Simulation summary

PBEsol on r²SCAN+rVV10 geometries predicts that a free-standing (112) film of 8 cation layers cut from tetragonal (P42/nmc) HfO2 (indexed on a 3.6 × 3.6 × 5.2 Å cell, with 3 NH3 taken up on each face per 36 Å² cell) (remark: not checked against measurements; the film left that phase as it relaxed, and what it became depends on the search; some molecules are loosely bound and turn easily; sensitive to the arrangement of H) has a magnitude of the vacuum-level offset between the two faces of 0.00 eV.
PBEsol on r²SCAN+rVV10 geometries gives an unsupported 6-cation-layer (010) slab cleaved from ferroelectric o-ZrO2 (Pca21) (polarization along c, NH substituted for O on both surfaces, 1 per surface per 27 Å² cell) (remark: not checked against measurements; sensitive to the arrangement of H) a magnitude of the vacuum-level offset between the two faces of 0.00 eV.